{"formula": "Sr3Ca3V4O14", "sg": "Cmmm", "xc": "BEEF-vdW", "remark": "doubtful: it includes the strain energy of another functional's geometry", "Sr3V2O7–Ca3V2O7 mixing energy (I4/mmm endmembers as reference) [meV/atom]": 8.300}